rev-vdW-DF2 predicts that a cluster of 6 Cu atoms on Si(111) with each top Si atom bonded to one CH3 (lowest-energy structure found, unreacted with the surface) (remark: the same calculation in r2SCAN+rVV10 missed its lab check; includes a change of depth between the clusters; rests on an intact structure that is metastable against reacting with the surface) has an energy to split into adsorbed clusters of 3 and 3 atoms of 0.82 eV.